Computed values

At the HSE06 level, tetragonal Ba6CdAu (I4/mmm, No. 139) shows a theoretical VBM–CBM gap of 0.00 eV.
At the optB86b-vdW level, tetragonal CoNi5 (P4/mmm, No. 123) (+1.5% biaxial strain parallel to (001)) shows a magnetization M of 0.77 μ_B/atom.
According to HSEsol, AlB2-type ZrB2 (P6/mmm) (-1% uniaxial strain along [1-100]) has a DOS within ~0.2 eV of E_F of 0.080 states/eV per atom, an energy relative to the unstrained structure of 1.908 meV/atom and an applied uniaxial stress (σ > 0 for tension) of -6.150 GPa.
At the rVV10 level, monoclinic C6H8N2O2Se (P21/c, No. 14) shows a formation enthalpy of -0.16 eV atom⁻¹.
According to mBEEF, trigonal Sn2SiSSe5 (P3m1, No. 156) (remark: doubtful: it includes the strain energy of another functional's geometry) has a formation enthalpy of -0.26 eV atom⁻¹.
At the PBEsol+D3(BJ) level, monoclinic Pb3Be3S2Se4 (Cm, No. 8) (uniaxial [010] strain of +0.75%) shows an electron effective mass of 0.59 m0.
At the PET-MAD-S 1.6 (machine-learned potential) level, monoclinic La6Bi3PTe2 (C2/m, No. 12) shows a formation enthalpy of -1.59 eV atom⁻¹.
According to M06-2X, triclinic C52H46O4 (P-1, No. 2) (at a pressure of 2 GPa) has a theoretical VBM–CBM gap of 4.76 eV.
At the PET-OMAD-S (machine-learned potential) level, hexagonal Au2Ge3 (P63/mmc, No. 194) shows a formation enthalpy of 0.02 eV atom⁻¹.
According to MS0, tetragonal Sc5MnPd4 (P4/mmm, No. 123) (in the ferromagnetic phase) (remark: doubtful: it includes the strain energy of another functional's geometry) has a formation enthalpy of -0.74 eV atom⁻¹.
At the r2SCAN level, a sheet of Sn2SeTe (-2.4% biaxial strain in its plane) shows an ionisation energy of 3.81 eV.
At the r2SCAN level, La2AlSi2 (Immm) shows a calculated density of 5.080 g/cm3, a mean nearest-neighbor separation of 2.782 Å, a lattice parameter a of 4.259 Å, a b-axis lattice constant of 5.810 Å, a c of 9.535 Å and a mean distance d_avg of the 15 nearest atoms from the La site of 3.461 Å.
At the WC level, hexagonal Li6AsP (P-6m2, No. 187) shows a G_Hill of 30.74 GPa, a polycrystalline Young's modulus (Hill) of 71.58 GPa, a single-crystal elastic constant C11 of 88.25 GPa, a single-crystal elastic constant C12 of 20.92 GPa and a single-crystal elastic constant C13 of 2.39 GPa.
According to GW (G₀W₀@PBEsol), orthorhombic Ag2HgSiS4 (Pmn21, No. 31) has a theoretical E_g (direct) of 1.349 eV and a median ħω of optical transitions of 6.107 eV.
At the r2SCAN level, tetragonal Ta3Ir4Co (P4/mmm, No. 123) (in the unit cell of Ta3Ir4Al) shows a mean nearest-neighbor separation of 2.718 Å and a mean distance d_avg of the 12 nearest atoms from the Co site of 2.697 Å.
At the LDA level, CrCu2Pd (Fm-3m) (remark: not the ground state) shows a magnetization M of 0.92 μ_B/atom.
At the MACE-MPA-0 (machine-learned potential) level, Sc4SiTe3 (Pm-3m) shows a mean atomic volume of 24.3 A^3/atom.
At the PET-MAD-S 1.6 (machine-learned potential) level, tetragonal AuIn3As2Se2 (P-4m2, No. 115) (remark: without LO-TO splitting) shows a top zone-centre optical mode of 219 cm⁻¹.
According to PET-MAD-S 1.6 (machine-learned potential), BaSBr (C2/m) has a formation enthalpy of -2.07 eV atom⁻¹.
According to PBEsol, trigonal BaY2Se3 (P-3m1, No. 164) (P-3m1 atomic arrangement) has a DOS within ~0.4 eV of E_F of 0.387 states/eV per atom.
According to LDA, Hf4AuCu2Ga (R-3m) has a DOS within ~0.2 eV of E_F of 0.926 states/eV per atom.
According to r2SCAN-L, monoclinic Ni3Te4 (C2/m, No. 12) has a DOS within ~0.2 eV of E_F of 0.597 states/eV per atom.
At the r2SCAN+SOC level, orthorhombic ZrTiMo2Si2 (Pmn21, No. 31) (in the unit cell of HfZrMo2Si2) shows a DOS within ~0.4 eV of E_F of 0.484 states/eV per atom.
At the PBEsol level, γ-TeO2 (+4.5% [010]/[100] shear strain) shows an energy relative to the unstrained structure of 2.743 meV/atom and a shearing stress of 1.290 GPa.